Q: What does GFN1-xTB (tight binding) give for the neutral vacancy (site 1 of 2) in germanium-III (24 atoms per supercell, pure elements as reference)?
A: The defect formation enthalpy ΔHf is 1.2 eV.

Task: estimate the PET-OMat-S (machine-learned potential) result for Pb₃CdSn₂TeSe₅ (Cmmm).
Answer: frequency of the highest optical mode at Γ in the computed cell 122.1 cm^-1

Task: estimate the DFT-PBE result for TiGeSb(100) surface (P4/nmm) (thickness t = 3.7 Å).
Answer: DOS near EF (about ±0.2 eV) 0.860 states/eV per atom

Task: estimate the DFT-PBE result for the (110) surface of B2 NiAl (Pm-3m) (4.1 Å film).
Answer: average distance from each atom to its closest neighbor 2.476 angstrom, film thickness (nucleus to nucleus) 2.110 angstrom and minimum nearest-neighbour distance 2.476 angstrom

Q: What does SevenNet-0 (machine-learned potential) give for ordered GaP₀.₂As₀.₄Sb₀.₄ (R3m)?
A: The elastic tensor component C44 is 14.16 GPa, the Hill-averaged Poisson ratio is 0.330, the Vickers hardness HV from an empirical formula is 2.799 GPa, the longitudinal wave velocity of the polycrystalline aggregate is 3.804 km/s, the S-wave velocity of the polycrystalline material is 1.916 km/s and the ΘD (elastic) is 217.6 K.

Q: What does revPBE give for a (100) film of WP (about 11 Å thick, with Sb for the outermost P)?
A: The electron work function is 4.6 eV.

Task: estimate the DFT-r2SCAN result for MgIn₃ (R3̄m).
Answer: DOS near EF (about ±0.4 eV) 0.374 states/eV per atom and frequency of the highest optical mode at Γ in the computed cell 166.3 cm^-1

Task: estimate the DFT-PBEsol result for a (100)-oriented surface of hafnium(IV) oxide (HfO₂) (Pca2₁) (thickness t = 5.2 Å).
Answer: γ_surf 1.5 J m-2